Calculated properties

crystal  system  functional  Wiberg bond order from Ru to the ligand's carboxyl O  lowest Wiberg bond order from Ru to hydroxide  highest Wiberg bond order from Ru to hydroxide  lowest Wiberg bond order from Ru to water  highest Wiberg bond order from Ru to water
[Ru(C2H3O2)(OH)3(H2O)2](aq)  octahedral, triplet, ligand bound by 1 carboxyl O; ligand, in any protonation state: acetate  ωB97M-V/SMD//B3LYP-D4 with no outer waters  0.35  0.69  0.79  0.25  0.29